## AlCa<sub>4</sub>Ga<sub>2</sub>O<sub>10</sub>Sc [P2<sub>1</sub>/c, No. 14]
GGA-PBEsol results
bulk modulus K: 134 GPa